Compound	Case	Functional	Force on SiCl at 126.7 fs (positive back toward the surface) [eV/Å]	Force on SiCl at 161.9 fs (positive back toward the surface) [eV/Å]	Force on SiCl at 205.9 fs (positive back toward the surface) [eV/Å]
Si0.5Ge0.5 (100) (2×1) dimer-reconstructed surface, one H per dimer atom, partly Cl-substituted (3.3 Cl/nm² in place of H)	recoil ejection of SiCl from the surface, 1.22 nm² cell, 0 K, one simulation of a 8.046 eV kick along the outward normal to the whole SiCl unit, which is anchored by 3 Si-Ge bonds and whose Si sits 1.93 Å below the top atom	r2SCAN molecular dynamics	0.71	0.45	0.24